First-principles data

[detailed balance with unit sticking on RPBE//rev-vdW-DF2] AlH2Cl adsorbed on Al/Cu-terminated η2-CuAl(001) (axes b < c < a) (remark: the same calculation in rev-vdW-DF2 missed its lab check on binding energies): log10 of the thermal desorption rate constant k_des in s⁻¹ at 200 °C = 0.4, log10 of the thermal desorption rate constant k_des in s⁻¹ at 300 °C = 3.2, log10 of the thermal desorption rate constant k_des in s⁻¹ at 400 °C = 5.2
[binary-encounter-Bethe (BEB) theory on G0W0 levels//ωB97X-D3(BJ)] gaseous HfCl(NMe2)3, name: chlorotris(dimethylamido)hafnium (remark: not checked against measurements): electron-impact total ionization cross section (TICS) at 70 eV = 34.4 Å², electron-impact total ionization cross section (TICS) at 100 eV = 33.2 Å², electron-impact total ionization cross section (TICS) at 200 eV = 26.1 Å², electron-impact total ionization cross section (TICS) at 500 eV = 15.2 Å², electron-impact total ionization cross section (TICS) at 1000 eV = 9.20 Å²